We ran LDA on TiSeHI (space group R3m, #160) and found that its electron effective mass is 0.79 m_e. When gold tin arsenide (AuSnAs) (space group R3m, #160) is calculated with r²SCAN (remark: doubtful), the electron effective mass is 0.08 m_e. We ran r²SCAN+D3(BJ) on Zn4Se3SF4 (space group P1, #1) and found that its electron effective mass is 0.52 m_e. We ran LDA on Cs2Ge2BrCl5 (space group Cm) and found that its electron effective mass is 0.85 m_e.